First-principles data

polar orthorhombic (space group No. 29) ZrO2 co-substituted with Al (6.25% of cation sites) and Ce (3.12% of cation sites) plus compensating O-site vacancies (1.56% of O sites), stress-free, one Zr29Al2CeO63 SQS, homogeneous ferroelectric reversal, oxygen shifting across the cation planes via the Pbcm phase / HSE06 on r²SCAN+rVV10 geometries / calculated band gap (at the transition state): 3.57 eV
missing O atom near the interface of amorphous ZrO2 with amorphous Al2O3, a-ZrO2 side, 5.4 Å from interface 1, site with 3 Zr nearest neighbors / DFT-HSE06 (remark: one site in one model; a metastable level; the glass itself may hold the carrier; a lower structure may be missing; this method missed its lab check) / transition level above valence band of amorphous ZrO2 (+2/+1): 4.22 eV / transition level below conduction band of amorphous ZrO2 (+2/+1): 0.85 eV / transition level above valence band of amorphous Al2O3 (+2/+1): 4.24 eV / transition level below conduction band of amorphous Al2O3 (+2/+1): 1.20 eV
Ruddlesden-Popper Sr4Ti3O10, (001) film at +1% biaxial strain, space group Fmm2 / r²SCAN+rVV10 (remark: not checked against measurements) / effective coordination number of Ti: 5.9 / largest displacement of Ti from its ideal site: 0.07 Å / largest displacement of O from its ideal site: 0.06 Å
iridium [Fm-3m], free-standing 1.09 nm thick (110) film, d = 8 ML, current parallel to [001], T = 300 K / RPBE on rescaled r²SCAN geometries (remark: not checked against measurements; a lower magnetic state may have been missed; functionals differ widely on its moments) / ballistic conductance per width (Fermi level shifted by -0.2 eV): 16.4 G₀/nm / ballistic conductance per width (Fermi level shifted by -0.1 eV): 17.7 G₀/nm / ballistic conductance per width (Fermi level shifted by +0.1 eV): 18.4 G₀/nm / ballistic conductance per width (Fermi level shifted by +0.2 eV): 19.5 G₀/nm